Computed values

RbTe (space group Pbam); r2SCAN+rVV10; density: 4.58 g/cm^3; ΔE vs. competing phases: -26 meV atom⁻¹; atomisation energy per atom: 2.70 eV/atom
lanthanum aluminum germanide (space group Cmcm); r2SCAN; E<sub>f</sub>: -0.69 eV/atom
Cs<sub>3</sub>PbI<sub>5</sub> (space group I4/mcm), no spin; PBE; E<sub>f</sub>: -1.22 eV/atom
KAgO<sub>2</sub> (space group Pmmm); r2SCAN; bulk modulus B: 54 GPa
Na<sub>3</sub>ZnMnO<sub>5</sub> (space group P1); PBEsol; E<sub>f</sub>: -1.54 eV/atom
Na2RuNbO6 (space group R-3); r2SCAN; highest magnetic moment on any atom: 1.58 μB; J<sub>s</sub>: 0.28 T
Fe<sub>2</sub>OsO<sub>6</sub> (space group P-31m); r2SCAN+U; V/N: 10.2 Å^3/atom
strontium hexafluorozirconate (space group Cmme); PBE0; magnetic moment: 0.00 μB per atom
LuAgS<sub>2</sub> (space group I4<sub>1</sub>md); r2SCANh; calculated E<sub>g</sub> (direct): 3.26 eV; density: 6.83 g/cm^3; ΔE vs. competing phases: 20 meV atom⁻¹
TlTaN2 (space group I-42d); HSE06; calculated E<sub>g</sub>: 2.15 eV
VPt2Zn (space group P4/mmm); r2SCAN; density: 14.92 g/cm^3; atomisation energy per atom: 5.01 eV/atom; total density of states (TDOS) at E<sub>F</sub>: 0.54 per eV per atom
CoBe<sub>5</sub> (space group F-43m); r2SCAN; density: 3.61 g/cm^3; ΔE vs. competing phases: 10 meV atom⁻¹; atomisation energy per atom: 4.10 eV/atom; total density of states (TDOS) at E<sub>F</sub>: 0.42 per eV per atom [observed: CoBe5 (phase not stated): density = 3.446 g/cm³ (X-ray density)]
LiNiF<sub>3</sub> (space group R3c); r2SCAN; highest magnetic moment on any atom: 1.70 μB; J<sub>s</sub>: 0.00 T; ferromagnetic stabilization energy relative to the lowest competing magnetic order: -31 meV per magnetic atom
Na<sub>2</sub>SrSbH (space group P4/mmm); HSE06; magnetic moment: 0.00 μB per atom
CeScPaO<sub>6</sub> (space group Imm2); r2SCAN+U; magnetic moment: 0.00 μB per atom
Sc3AlO6 (space group R-3); PBE; density: 3.81 g/cm^3; ΔE vs. competing phases: -3 meV atom⁻¹; atomisation energy per atom: 6.86 eV/atom